* OsAl (space group Pm-3m), (110) surface, 12.7 Å film: r²SCAN+rVV10 average DOS within approximately ±0.2 eV of the Fermi level 0.801 states/eV per atom
* monoclinic Mg2Pd2In3 (space group No. 12), (100) slab, 4.6 Å thick film: optB88-vdW (remark: doubtful) average DOS within approximately ±0.2 eV of the Fermi level 0.586 states/eV per atom
* cubic BaIr2 (space group No. 212), (001) slab, 10.0 Å thick film: TASK average DOS within approximately ±0.2 eV of the Fermi level 0.549 states/eV per atom
* tetragonal NbRu3 (space group No. 139): HSE03 average DOS within approximately ±0.2 eV of the Fermi level 0.822 states/eV per atom, mean Fermi velocity ⟨v_F⟩ 5.781 10⁵ m/s
* rhombohedral Fe4Co3 (space group No. 166), (0001) slab, 11.3 Å thick film: r2SCAN average DOS within approximately ±0.2 eV of the Fermi level 0.407 states/eV per atom, spin polarization near E_F -45.17 %, maximum local spin moment 3.265 μB
* tetragonal Mo2Pd3 (space group No. 139), (001) slab, 9.9 Å thick film: LDA average DOS within approximately ±0.2 eV of the Fermi level 0.863 states/eV per atom
* tetragonal MgLa2Zn (space group No. 123): PBEsol average DOS within approximately ±0.2 eV of the Fermi level 0.899 states/eV per atom, mean Fermi velocity ⟨v_F⟩ 3.279 10⁵ m/s, arithmetic mean of the Voigt and Reuss shear moduli 21.69 GPa, Hill-averaged Young's modulus 55.71 GPa, elastic constant C11 59.01 GPa, elastic constant C12 38.78 GPa
* Mg3La3PdIn2 (space group P-62m), (10-10) surface, 6.6 Å film: r2SCAN (remark: doubtful) average DOS within approximately ±0.2 eV of the Fermi level 1.265 states/eV per atom